First-principles data

α-GeSe (space group Pnma), Ir on Ge's site by HSE06 (remark: this charge state isn't settled) -> dNN(Ir–Se) at q = +1 2.49 angstrom, Ir off-site displacement, q = +1 1.04 angstrom, dNN(Ir–Ge) at q = -1 2.45 angstrom, Ir off-site displacement, q = -1 1.08 angstrom